Computed values

monoclinic HfO2 (P21/c), interstitial B, charge -2, spin 1/2, about C1 symmetry, nucleus: Hf with 7 O at 2.03 to 2.29 Å and 1 B at 2.55 Å, 2.55 Å from the atom with the most spin by PBEsol on HSE06 geometries (remark: hardly checked against measurements for such a metal; this charge is never the stable one; the orbital term is left out, and may be large; the isotropic part lacks core polarization) → isotropic hyperfine coupling constant of ¹⁷⁷Hf -1.93 MHz, axial hyperfine constant b of hafnium-177 with A∥ = a + 2b 4.15 MHz